* 3R-molybdenum(IV) selenide in R3m: r2SCAN+rVV10 electron effective mass 0.67 m_0; vs experimental value: MoSe2 (P63/mmc): electron mass = 0.8 m_e (monolayer)
* LaMoN3 in C2/c: r2SCAN meta-GGA electron effective mass 2.30 m_0